GeSi3 (space group P-4m2), Ce replacing Ge, alloy with ordered site occupancies | r²SCAN (remark: this charge state isn't settled) | closest cerium–silicon distance, charge state 0 2.79 Å | Ce displacement from the ideal lattice site, charge state 0 1.05 Å